First-principles data

Cs₂NaLuCl₆ double perovskite (space group Fm-3m) | GGA-PBEsol | volume 29.6 Å³/atom